DFT results

We ran r2SCAN on a Ga atom (bonded to 5 O at 1.88 to 2.18 Å) in a-InGaZnO₄ (cooling rate 3 K/ps) (quenched sample no. 1, free of defects) (remark: such values missed their lab check; a learned potential made the glass; the sign means little, as η is near 1) and found that its ⁷¹Ga QCC (C_Q) is -16.5 MHz and its electric field gradient asymmetry parameter is 0.91.